DFT results

When a (100) film of CaIr2GaSi (≈8-Å-thick layer with the outermost Ca substituted by Sr, indices in the ordered crystal's lattice basis) is calculated with PBEsol, the average nearest-neighbor distance is 2.523 Å, the out-of-plane distance between the outermost atoms is 6.517 Å and the nearest-neighbour distance from a substitution site to the rest of the slab is 3.208 Å.
We ran r2SCAN on the (10-10) surface plane of Ti6SnSb2 (space group No. 189) (film 6.2 angstroms in thickness) and found that its average nearest-neighbor distance is 2.763 Å, its film thickness (nucleus to nucleus) is 4.275 Å and its minimum interatomic distance is 2.718 Å.
We ran r2SCAN on the (101) surface plane of Y5RuCu4 (space group No. 123) (film 10.0 angstroms in thickness) and found that its average nearest-neighbor distance is 2.824 Å, its film thickness (nucleus to nucleus) is 9.104 Å and its minimum interatomic distance is 2.622 Å.
When the (110) surface of GaAlSb2 (space group I-42d) (8.7 Å film) is calculated with HSE06, the average nearest-neighbor distance is 2.650 Å, the film thickness (nucleus to nucleus) is 7.124 Å and the minimum interatomic distance is 2.637 Å.
We ran PBEsol on the (010) surface of Ag2Au2AsF (space group Fdd2) (7.1 Å film) and found that its average nearest-neighbor distance is 2.357 Å, its film thickness (nucleus to nucleus) is 5.747 Å and its minimum interatomic distance is 2.229 Å.
We ran PBEsol on a (010) film of IrCo (~8 Å thick ({0001} of the parent hexagonal lattice), outermost Co replaced by Ru) and found that its average nearest-neighbor distance is 2.561 Å, its out-of-plane distance between the outermost atoms is 6.292 Å and its nearest-neighbour distance from a substitution site to the rest of the slab is 2.561 Å.
When the (100) surface plane of YRuZn2 (space group No. 139) (film 6.0 angstroms in thickness) is calculated with r2SCAN, the average nearest-neighbor distance is 2.726 Å, the film thickness (nucleus to nucleus) is 4.597 Å and the minimum interatomic distance is 2.631 Å.
When the (001) surface plane of Au2Ag8In (space group No. 12) (film 18.7 angstroms in thickness) is calculated with r2SCAN, the average nearest-neighbor distance is 2.861 Å, the film thickness (nucleus to nucleus) is 18.11 Å and the minimum interatomic distance is 2.805 Å.
When the (100) surface plane of Y3GeC (space group No. 63) (film 3.7 angstroms in thickness) is calculated with r2SCAN, the average nearest-neighbor distance is 2.410 Å, the film thickness (nucleus to nucleus) is 2.630 Å and the minimum interatomic distance is 2.203 Å.
We ran PBEsol on a (100) film of ScAu8Ag2 (≈14-Å-thick layer with the outermost Ag substituted by Li, indices in the ordered crystal's lattice basis) and found that its average nearest-neighbor distance is 2.771 Å, its out-of-plane distance between the outermost atoms is 13.10 Å and its nearest-neighbour distance from a substitution site to the rest of the slab is 2.652 Å.
We ran PBEsol on the (101) surface plane of Mn4FeAl5 (space group No. 123) (film 11.0 angstroms in thickness) and found that its average nearest-neighbor distance is 2.515 Å, its film thickness (nucleus to nucleus) is 10.49 Å and its minimum interatomic distance is 2.402 Å.
When a (100) film of Co2Ge (dicobalt germanide) (thickness of about 7 Å, with substitution of the outermost Co by Pt) is calculated with PBEsol, the average nearest-neighbor distance is 2.327 Å, the out-of-plane distance between the outermost atoms is 6.916 Å and the nearest-neighbour distance from a substitution site to the rest of the slab is 2.427 Å.
When the (110) surface plane of MoRu3Al2 (space group No. 123) (film 4.2 angstroms in thickness) is calculated with r2SCAN, the average nearest-neighbor distance is 2.541 Å, the film thickness (nucleus to nucleus) is 2.239 Å and the minimum interatomic distance is 2.518 Å.
We ran r2SCAN on the (11-20) surface plane of BaNi3 (space group No. 166) (film 12.2 angstroms in thickness) and found that its average nearest-neighbor distance is 2.464 Å, its film thickness (nucleus to nucleus) is 11.16 Å and its minimum interatomic distance is 2.310 Å.
When the (010) surface plane of Ta5W (space group No. 65) (film 13.8 angstroms in thickness) is calculated with r2SCAN, the average nearest-neighbor distance is 2.780 Å, the film thickness (nucleus to nucleus) is 11.51 Å and the minimum interatomic distance is 2.736 Å.
We ran r2SCAN on the (11-20) surface plane of TiNb3CN3 (space group No. 160) (film 6.2 angstroms in thickness) and found that its average nearest-neighbor distance is 2.023 Å, its film thickness (nucleus to nucleus) is 4.926 Å and its minimum interatomic distance is 1.920 Å.
When a (100) film of SrCa2Zn2 (≈9-Å-thick layer with the outermost Ca substituted by Li, indices in the ordered crystal's lattice basis) is calculated with PBEsol, the average nearest-neighbor distance is 2.805 Å, the out-of-plane distance between the outermost atoms is 6.934 Å and the nearest-neighbour distance from a substitution site to the rest of the slab is 2.721 Å.
When a sheet of SnInS2Br (space group P21/m) (2 layers) is calculated with r2SCAN+rVV10, the average nearest-neighbor distance is 2.507 Å, the out-of-plane distance between the outermost atoms is 12.83 Å and the mean layer spacing is 6.486 Å.
We ran PBEsol on the (001) surface plane of VCoAs (space group No. 62) (film 13.7 angstroms in thickness) (remark: doubtful) and found that its average nearest-neighbor distance is 2.341 Å, its film thickness (nucleus to nucleus) is 12.52 Å and its minimum interatomic distance is 2.246 Å.
We ran r2SCAN on the (110) surface plane of MgSc2Ir (space group No. 225) (film 11.7 angstroms in thickness) and found that its average nearest-neighbor distance is 2.798 Å, its film thickness (nucleus to nucleus) is 10.76 Å and its minimum interatomic distance is 2.607 Å.
When a (010) film of Ir2Pt (thickness of about 12 Å, with substitution of the outermost Ir by Rh) is calculated with PBEsol, the average nearest-neighbor distance is 2.660 Å, the out-of-plane distance between the outermost atoms is 9.512 Å and the nearest-neighbour distance from a substitution site to the rest of the slab is 2.626 Å.
When the (110) surface of TaMoN (space group P4/nmm) (8.7 Å film) is calculated with r2SCAN, the average nearest-neighbor distance is 2.148 Å, the film thickness (nucleus to nucleus) is 6.729 Å and the minimum interatomic distance is 2.076 Å.
When the (010) surface of AgZnGaS3 (space group Cm) (7.6 Å film) is calculated with HSE06, the average nearest-neighbor distance is 2.293 Å, the film thickness (nucleus to nucleus) is 6.438 Å and the minimum interatomic distance is 2.191 Å.
We ran r2SCAN on the (101) surface plane of YTi2S4I (space group No. 123) (film 4.1 angstroms in thickness) and found that its average nearest-neighbor distance is 2.414 Å, its film thickness (nucleus to nucleus) is 2.580 Å and its minimum interatomic distance is 2.229 Å.
When a (100) film of Zr4N5 (thickness of about 11 Å, with substitution of the outermost N by C) is calculated with PBEsol, the average nearest-neighbor distance is 2.104 Å, the out-of-plane distance between the outermost atoms is 10.06 Å and the nearest-neighbour distance from a substitution site to the rest of the slab is 2.186 Å.
When a (10-10) film of TiV2 (about 13 Å thick, with Nb for the outermost V) is calculated with PBEsol, the average nearest-neighbor distance is 2.530 Å, the out-of-plane distance between the outermost atoms is 11.83 Å and the nearest-neighbour distance from a substitution site to the rest of the slab is 2.589 Å.
We ran r2SCAN on the (001) surface plane of HfCoSi (space group No. 62) (film 10.5 angstroms in thickness) and found that its average nearest-neighbor distance is 2.412 Å, its film thickness (nucleus to nucleus) is 9.300 Å and its minimum interatomic distance is 2.244 Å.
We ran PBEsol on the (0001) surface plane of CrPd3Cu3 (space group No. 176) (film 6.6 angstroms in thickness) (remark: not the ground state) and found that its average nearest-neighbor distance is 2.546 Å, its film thickness (nucleus to nucleus) is 4.403 Å and its minimum interatomic distance is 2.536 Å.
When a (110) film of ZrAu2Ga (about 9 Å thick, with Pd for the outermost Au) is calculated with PBEsol, the average nearest-neighbor distance is 2.682 Å, the out-of-plane distance between the outermost atoms is 6.971 Å and the nearest-neighbour distance from a substitution site to the rest of the slab is 2.609 Å.
We ran PBEsol on the (11-20) surface of BaNiO3 (space group P63mc) (5.6 Å film) and found that its average nearest-neighbor distance is 1.998 Å, its film thickness (nucleus to nucleus) is 4.749 Å and its minimum interatomic distance is 1.816 Å.
When the (101) surface of Ag3Cu2 (space group P4/nmm) (5.6 Å film) is calculated with r2SCAN, the average nearest-neighbor distance is 2.625 Å, the film thickness (nucleus to nucleus) is 6.103 Å and the minimum interatomic distance is 2.403 Å.
We ran r2SCAN on the (010) surface of SrMgAu (space group Pnma) (8.9 Å film) and found that its average nearest-neighbor distance is 2.899 Å, its film thickness (nucleus to nucleus) is 6.893 Å and its minimum interatomic distance is 2.740 Å.